DFT results

Crystal  Symmetry  System  Method  Remark  Result
gaseous MgCl(OiPr)⁺  -  doublet, cation of: chloro(isopropoxo)magnesium  ωB97X-D3(BJ)  -  net atomic charge of magnesium in the Hirshfeld scheme 0.88 e; net atomic charge of chlorine in the Hirshfeld scheme -0.29 e; net Hirshfeld charge on the OiPr ligand 0.40 e; Hirshfeld spin population on the Mg atom 0.02; Hirshfeld spin population on the Cl atom 0.00; Hirshfeld ρ_spin(OiPr) 0.98
MgF2 bulk phase  P42/mnm  etch reaction MgF2(s) + 2 CO(g) → MgF2(CO)2(g)  r²SCAN+rVV10  -  total reaction energy per atom removed 3.46 eV
Cl2 adsorbed on a β-Si3N4(0001) surface terminated with 6.0 OH nm⁻² and 6.0 NH nm⁻²  -  coverage 0.67 per nm², intact  HSE06-D3//r²SCAN+rVV10  not checked against measurements; the surface is metastable, as it has a lower form  energy of adsorption, negative when adsorption is favorable -0.35 eV
amorphous SiO2 with a surface OH concentration of 4.1 per nm²  -  reaction O-H* + O-SiH3* → (O)2SiH2* + H2 (later ligand exchange; following O-H* + SiH3(NiPr2) → O-SiH3* + HNiPr2; the grafted Si is bonded to one O of the surface), 1.45 nm² cell  r²SCAN+rVV10  this method missed its lab check on barriers; one patch of a glass that a learned potential made  activation energy Ea 1.16 eV; reverse activation barrier measured from the adsorbed final state 1.95 eV
isolated neutral C–Ca atom pair  -  lowest electronic state found, positive if the Ca end is positive  scalar-relativistic r²SCAN  -  net electric dipole at a pair distance of 0.8 Å 2.11 D; net electric dipole at a pair distance of 0.9 Å 3.45 D; net electric dipole at a pair distance of 1 Å 4.60 D; net electric dipole at a pair distance of 1.1 Å 5.45 D; net electric dipole at a pair distance of 1.2 Å 5.98 D; net electric dipole at a pair distance of 1.3 Å 6.33 D
Cu at the Σ5 (310)[001] symmetric tilt grain boundary in fcc Al  -  one solute atom per 1.01 nm²  RPBE  only its sign in r2SCAN was checked against measurements  change in Griffith work of interfacial separation per solute atom (Rice-Wang, negative if embrittling), solute at the energetically preferred site on either fracture surface 0.17 eV
bare monoclinic HfO2(-111)  -  one impact of a neutral 35 eV Ar atom, incident along the normal, aimed at a point 0.1 Å from the middle of the widest gap between the top atoms, on a line that passes 0.30 Å from O 2.0 Å below the top and 1.78 Å from Hf 1.5 Å below the top, slab at 0 K  DFT (r2SCAN)  not checked against measurements; one trajectory, not a mean  E(relaxed slab) + E(departed species at rest) − E(initial slab) − E(free projectile) 2.73 eV
gaseous CoCl  -  -  ωB97X-D3(BJ)  -  permanent electric dipole moment (μ) 5.57 D
monoclinic ZrO2(-111), hydroxylated (4.5 bridging OH per nm²)  -  HfCl4 adsorbed on a full inhibitor layer of butanethiol (bound by BuSH + OH* → C4H9S* + H2O; 3.0 per nm²), 1.33 nm² cell  r²SCAN+rVV10  not checked against measurements  ΔE_ads for the molecularly adsorbed state (negative = stable) -2.56 eV
OH-terminated amorphous Al2O3 (7.2 OH nm⁻²)  -  reaction C3H9OSi* + H* → C3H10OSi at a full inhibitor layer of chlorotrimethylsilane (bound by SiMe3Cl + H* → SiC3H9* + HCl; 2.7 per nm²), 1.11 nm² cell  rev-vdW-DF2//r²SCAN+rVV10  r2SCAN+rVV10 missed its lab check on layers' densities and losses; one patch of a glass that a learned potential made; the slab has a lower form  reaction barrier 0.35 eV; energy of reaction to the adsorbed products 0.22 eV; energy of reaction to the separated products 1.11 eV; reaction energy for desorption of the gaseous product 0.90 eV
interstitial O in amorphous Ga-Zn oxide (Ga:Zn = 5:1)  -  at a site where it rests at charge 0 as a peroxide ion, with O bonded to Ga at 1.87 Å, and O bonded to Ga at 1.87 Å, Ga at 2.11 Å  DFT (r2SCAN)  a learned potential made the glass; not checked against measurements, and a related check on crystals missed; a single hole may be bound too weakly; one site in one model; includes a lasting rearrangement of the glass  effective correlation energy U -0.26 eV
the gas-phase reaction Bi(NEtMe)3 + NH3 → Bi(NH2)(NEtMe)2 + HNEtMe  -  -  transition-state theory on r²SCAN-D4//PBE0-D3(BJ)  not checked against measurements; the barrier from the reactants' complex may be much higher  log10(k_obs/s⁻¹) under pseudo-first-order conditions, 100 Pa co-reactant, 200 °C -2.8; log10(k_obs/s⁻¹) under pseudo-first-order conditions, 100 Pa co-reactant, 300 °C -1.9; log10(k_obs/s⁻¹) under pseudo-first-order conditions, 100 Pa co-reactant, 400 °C -1.2
reaction Mo(N(CH3)2)4(g) → Mo(s) + 2 HN(CH3)2(g) + 2 CH3NCH2(g)  -  -  optB88-vdW//rev-vdW-DF2  this method missed its lab check, putting depositions too far uphill  ΔE_rxn (electronic) 1.02 eV; thermodynamic driving force as ΔG of reaction at 200 °C, each gas at 1 bar -1.37 eV; thermodynamic driving force as ΔG of reaction at 300 °C, each gas at 1 bar -1.84 eV; thermodynamic driving force as ΔG of reaction at 400 °C, each gas at 1 bar -2.30 eV
Ru (hcp) sigma-7 (21-30)[0001] symmetric tilt boundary containing Ti  -  substituting on the most open Ru site, one solute atom per 0.61 nm²  DFT (r2SCAN)  this method missed its lab check  ΔE_seg (bulk Ru substitutional reference, negative = exothermic segregation) -0.97 eV
monoclinic (P21/c) Hf0.5Zr0.5O2 with Si on 6.25% of the cation sites and uncompensated vacancies on 1.56% of the O sites  -  stress-free, one quasi-random Hf15Zr15Si2O63 cell  DFT-PBEsol  not checked against measurements  mean static k value at fixed strain 19.3; mean high-frequency relative permittivity 5.14; minimum principal value of the static relative permittivity tensor at fixed strain 16.6; intermediate principal static dielectric constant at constant strain 19.6; largest principal static dielectric constant at fixed strain 21.9
surface reaction SiCl3OC(CH3)(CHC(CH3)(O))(ads) → acac(ads) + SiCl3(ads) on PtSi(011) with Si termination (lattice parameters b < a < c)  -  acac: acetylacetonate  rev-vdW-DF2  not checked against measurements; a lower, chelated state may have been missed  reaction energy at infinite separation of the adsorbed species -0.10 eV